crystal	space group	case	functional	remark	result	measured
BeCdSi2P4	I-4	-	r²SCAN	-	highest thickness-shear piezoelectric coupling K² 0.1 %; max. e31,f (clamped film) 0.09 C/m²; energy-harvesting figure of merit FOM_max 0.1 GPa	-
PbZrO3	P4mm	-	HSE06	-	ε_inf 5.21; optical refractive index 2.28; birefringence 0.056; R (below E_g) 0.153; optical polarizability 10.2 Å³ per formula unit	PbZrO3 (Pbam): electronic permittivity 4.8, refractive index 2.2 (at 589 nm, greatest principal value)
Ba2ZrNbO6	Fm-3m	-	r²SCAN	-	energy of the highest-frequency phonon mode 93 meV	-
LiMnO4·3H2O	P63mc	-	r2SCAN+rVV10	-	heat of formation -1.27 eV atom⁻¹	-
NaCuO2	C2/m	-	r²SCAN	-	c_V(298 K) 0.653 J/g·K	-
tetragonal BiOI	P4/nmm	-	r2SCAN+rVV10	-	energy above the convex hull 0.0 meV per atom; cohesive energy of the solid 3.38 eV atom⁻¹; volumetric mass density 7.94 g/cm^3; spin-orbit-corrected formation energy per atom -0.942 eV atom⁻¹	density 7.92 g/cm³ (tetragonal, 298 K)
BaCuAsS4	I-4	-	r2SCAN and r2SCAN+rVV10	-	maximum polar-mode LO frequency ω_LO 389 cm^-1	-
CdAs2	I4122	-	HSE06 + spin-orbit coupling	-	conductivity-to-relaxation-time ratio (undoped, a direction, 600 K) 0.00035 ×10¹⁸ per Ω m s; conductivity-to-relaxation-time ratio (undoped, a direction, 900 K) 0.016 ×10¹⁸ per Ω m s; conductivity-to-relaxation-time ratio (undoped, c direction, 600 K) 0.0011 ×10¹⁸ per Ω m s; conductivity-to-relaxation-time ratio (undoped, c direction, 900 K) 0.046 ×10¹⁸ per Ω m s	-
Ba2MoO3F4	Cc	at a temperature of 300 K	r²SCAN	-	cubic anharmonic force as a percentage of the harmonic force at classical thermal displacements 17; percentage contribution of four-phonon processes to the scattering of heat-carrying phonons 11; percentage contribution of tunneling to thermal conductivity 29	-
Ag3NSeO3	R3c	selenium 3d core state, reference: 2H-NbSe2, in space group 194	r²SCAN	-	E_B measured from E_VBM 58.02 eV; shift in binding energy 4.92 eV; initial-state component of the XPS chemical shift 3.96 eV; final-state screening contribution to the chemical shift 0.96 eV	-
CsCrF4	P-62m	-	r2SCAN+U and HSE06	-	ε_inf 2.26; phonon contribution to the static permittivity 3.87; optical refractive index 1.50; birefringence 0.013; R (below E_g) 0.040; optical polarizability 7.31 Å³ per formula unit	-
MgHg2CdTe4	I-42m	electrons	r2SCAN + spin-orbit coupling	The undoped crystal's own electrons and holes change the coefficient by 10 μV/K or more up to 10¹⁸ per cm³ at 900 K, and the second set's often at heavier doping and lower temperature too. Those values hang on the gap, and on giving electrons and holes the same relaxation time. r2SCAN usually makes a gap too narrow. HSE06 gives these bands a gap of 0.85 eV	maximum S²σ/τ at 600 K for abs(S) ≥ 100 μV/K 2.6 ×10¹⁰ W/(m K² s); maximum S²σ/τ at 900 K for abs(S) ≥ 100 μV/K 6.9 ×10¹⁰ W/(m K² s)	-
Ca2Zr7O16	R-3	-	r²SCAN	-	heat of formation -3.69 eV atom⁻¹	-
SrTe3S6	Cmc21	-	r2SCAN+rVV10	has imaginary modes; without LO-TO splitting	highest-frequency Γ mode without LO–TO splitting 352 cm^-1	-
CaLaCrTiO6	Pc	-	r2SCAN+U and HSE06	-	static dielectric constant 27.9	-
SnGe4O9	C2	-	r²SCAN	-	frequency ω of the strongest infrared-active mode 777 cm^-1; integrated molar absorption coefficient of the strongest IR band 1394 km/mol; summed IR intensity ΣI_IR 10338 km/mol; maximum polar-mode LO frequency ω_LO 988 cm^-1	-